Task: estimate the r²SCAN+SOC result for the (100) surface of MgHf2In3 (Cmmm) (6.2 Å film).
Answer: DOS within ~0.2 eV of E_F 0.599 states/eV per atom